Calculated properties

We ran r2SCAN+U on monoclinic Fe5O3F7 (#5) and found that its net magnetic moment μ is 0.00 μ_B/atom.

When Eu2GeO5 (C2/c) is calculated with DFT (r2SCAN), the net magnetic moment μ is 0.00 μ_B/atom.

We ran r2SCAN+U on orthorhombic LiMnPO4·H2O (#33) and found that its net magnetic moment μ is 0.00 μ_B/atom.

When hexagonal Ca5P3 (#193) is calculated with DFT (r2SCAN), the net magnetic moment μ is 0.12 μ_B/atom.

We ran DFT (r2SCAN) on tetragonal SrFeNiAs2 (#119) and found that its net magnetic moment μ is 0.00 μ_B/atom.

We ran r2SCAN+U on MnPt3O6 (Cmmm) and found that its net magnetic moment μ is 0.00 μ_B/atom.

When monoclinic ReBr2Cl2 (#12) is calculated with r2SCAN+rVV10, the net magnetic moment μ is 0.00 μ_B/atom.

When hexagonal Ba2Sr3GaAl5 (#187) is calculated with DFT (r2SCAN), the net magnetic moment μ is 0.02 μ_B/atom.